CaBO₂(OH) (space group P2₁/c, #14) was studied in the RPA on formation and cohesion (on r2SCAN's orbitals), where its atomisation energy per atom within the random phase approximation (RPA) equals 5.40 eV atom⁻¹ and its RPA-calculated E_form equals -2.59 eV atom⁻¹.